First-principles data

compound	space group	theory	result
Cs3RuO3	Cmcm	r2SCAN+rVV10	modulus of rigidity (G) 11.7 GPa; E 31.2 GPa; ν 0.34; D_calc 5.19 g/cc; modulus of hydrostatic compression 31.6 GPa; universal anisotropy factor AU 1.0
Cs2PbV3F12	C2/m	r2SCAN+U	Nv at 300 K 2.9e+20 cm⁻³; ΔE to next VB (same spin) 0.10 eV
Sc3ZrSn2	P-4m2	r²SCAN	first-neighbor distance r(Sc–Sn) 3.00 angstrom; first-neighbor distance r(Sc–Zr) 3.01 angstrom
ScCo4Ga3	P4/mmm	r²SCAN	scandium 3d density of states at the Fermi energy per eV per scandium atom 0.18; cobalt 3d density of states at the Fermi energy per eV per cobalt atom 0.43; gallium 4s density of states at the Fermi energy per eV per gallium atom 0.018; gallium 4p density of states at the Fermi energy per eV per gallium atom 0.13